DFT results

r²SCAN run on non-crystalline In–Ga–Zn oxide with [In]:[Ga]:[Zn] = 5:1:6, Zn atom (bonded to 4 O; 3.28 Å from the defect) at interstitial H (charge -1; as H on metal; nearest metals In at 1.9 Å, Zn at 1.9 Å, Zn at 2.4 Å, In at 2.5 Å and Ga at 3.2 Å) (remark: such values missed their lab check; a learned potential made the glass; usually not the lowest form at this charge) finished: ⁶⁷Zn C_Q = 24.9 MHz, EFG asymmetry parameter η = 0.82
r²SCAN with HSE06 band edges run on zinc blende Ge0.5Si0.5, Cu_i defect (remark: a lower state may be missing; less sure for a partly filled d or f shell; may be too deep; only probably shallow) finished: (1+/0) charge transition level above the VBM = 0.90 eV, (1+/0) charge transition level below the CBM = 0.19 eV
r²SCAN+rVV10 run on AlCl3/a-InGaZnO4 with 6.9 surface OH groups per nm², coverage 0.86 per nm², intact (remark: not checked against measurements; one small patch, and a learned potential made the glass; counts from the monomer, though the vapour can be largely dimers; the surface is metastable, as it has a lower form; a bond of the surface opens) finished: E_ads (negative for stable adsorption) = -2.96 eV
r²SCAN-D4//PBE0-D3(BJ) run on the gas-phase reaction MoOCl4 + H2O → MoOCl3(OH) + HCl (remark: not checked against measurements; the barrier from the reactants' complex may be much higher) finished: ΔH^‡ at 298 K for one step, referenced to isolated reactants = 14.5 kJ mol⁻¹
HSE06+D3(BJ) run on O dangling bond backed by one Al near the amorphous Al2O3/monolayer MoS2 interface, 0.3 Å into the amorphous Al2O3 from interface 2 (remark: one site in one model) finished: net spin magnetic moment in charge state -1 = 0.00 μ_B, length of the shortest bond formed by the O atom, with Al, charge state -1 = 1.713 Å, intrinsic atomic orbital (IAO) partial charge of O in charge state -1 = -1.00 e
LAK run on Cl on O's site in a stack of amorphous Al2O3 between TaN(001) electrodes with 4.8 more O per nm², 2.0 Å from the electrode's outer plane at interface 1, at a site bonded to 2 Al + 1 Ta, 8.0×10¹³ per cm² (remark: one site in one model) finished: number of electrons donated to the metal gate by the defect, Bader partitioning = 0.46, Bader effective charge of the Cl atom (negative = electrons gained) = -0.83 e
PBEsol run on gallium- and chlorine-doped TiO2 of the α-PbO2 type (1 Ga in place of titanium and 1 Cl in place of oxygen in 8 formula units), lowest arrangement found, stress-free (remark: the same calculation in r2SCAN+rVV10 missed its lab check; these methods wrongly put other TiO2 phases below rutile; the α-PbO2-type cell's phonons weren't tested) finished: total-energy difference (this phase minus rutile) = 10.7 meV per formula unit
r²SCAN+rVV10//rev-vdW-DF2 run on Cl-precovered Rh(111) (6.0 Cl per nm²) with adsorbed CH3, 1.01 nm² cell (remark: the same calculation in rev-vdW-DF2 missed its lab check on clean surfaces; the slab's lower magnetic state isn't used) finished: adsorption energy (negative values indicate binding) = -1.99 eV, coverage-induced change in adsorption energy from the clean surface (positive if weaker) = 0.14 eV
r²SCAN run on Al in Fm-3m, Fe on Al's site (remark: it's magnetic in only some functionals) finished: relaxation volume V_rel calculated with a supercell of 216 lattice sites = -8.2 Å^3, separation between the defect atom and its nearest Al neighbour = 2.76 Å, on-site magnetic moment of the Fe point defect, component along the net moment of the supercell = 2.29 μ_B
r²SCAN-D4//ωB97X-D3(BJ) run on gas-phase dissociative ionization e⁻ + Si(CH2tBu)(OMe)3 → Si(CH2tBu)(OMe)2⁺ + OCH3 + 2 e⁻ (remark: not checked against measurements) finished: Eth (thermochemical, 0 K) = 10.63 eV
r²SCAN run on C dangling bond with three Si neighbors and an added F atom near the polar 4H-SiC/SiO2 interface, 0.9 Å into the 4H-SiC from interface 2, the C face, (000-1), of 4H-SiC against SiO2 (remark: one site in one model; the site was built around H, so may be tight; a lower structure may be missing; not checked against measurements) finished: binding energy (positive if bound) relative to interstitial F 7.3 Å into the 4H-SiC (Fermi level at the VBM of 4H-SiC) = 3.61 eV, binding energy (positive if bound) relative to interstitial F 7.3 Å into the 4H-SiC (Fermi level at mid-gap of 4H-SiC) = 3.69 eV, binding energy (positive if bound) relative to interstitial F 7.3 Å into the 4H-SiC (Fermi level at the CBM of 4H-SiC) = 1.26 eV
ωB97M-V/C-PCM//B3LYP-D4 with no outer waters and a literature proton hydration energy run on reaction [MoO2F2(OH)]⁻ + H2O ⇌ [MoO3F2(H2O)]²⁻ + H⁺ in aqueous solution (remark: the same calculation in ωB97M-V/SMD missed its lab check) finished: −log₁₀ Ka (T = 25 °C) = 14.5